Crystal & Case & Method & Surface formation energy [J/m2] \\
\hline
MnP-type PdGe & (100) facet, 8.6 Å film & PET-OMat-S (machine-learned potential) & 1.20 \\
anti-NiAs-type NbN & (10-10) facet, 5.2 Å film & r2SCAN+rVV10 & 2.69 \\